First-principles data

DD-PBE0 on HSE06 geometries predicts that Mg_Al in theta-Al2O3 (charge 0, spin 1/2, on the Al site with 6 O at a mean 1.93 Å, about C1 symmetry, nucleus: O with 2 Al at 1.72 to 1.73 Å and 1 Mg at 1.96 Å, 2.85 Å from the atom with the most spin) (remark: HSE06, which gave the structure, may spread the hole too far) has an isotropic ¹⁷O hyperfine coupling a of -5.26 MHz, an axial ¹⁷O hyperfine coupling b (A∥ = a + 2b) of -4.48 MHz, a quadrupole coupling eQVzz/h of ¹⁷O of 3.14 MHz and a net spin on the atom (in its Voronoi cell) of 0.023 electrons.
r²SCAN on HSE06 geometries gives the (Si_Hf–C_O) defect complex in ferroelectric orthorhombic HfO2 (charge +1, spin 1/2, on the O site with 4 Hf at a mean 2.18 Å, about C1 symmetry, nucleus: O with 3 Hf at 2.02 to 2.14 Å, 3.14 Å from the atom with the most spin) (remark: the electron may be partly the host's own; in a test radical the isotropic part was over 25% off the all-electron value) an isotropic ¹⁷O hyperfine coupling a of -8.94 MHz and an axial ¹⁷O hyperfine coupling b (A∥ = a + 2b) of -3.40 MHz.